Computed values

Within DFT (PBEsol), diffusion of the pair of substitutional Ru and a vacancy on Si sites along the (112)[1-10] symmetric tilt grain boundary in C11b WSi2 (remark: not checked against measurements) is found to have a segregation energy from the same defect in bulk WSi2 (negative if bound) of -2.75 eV.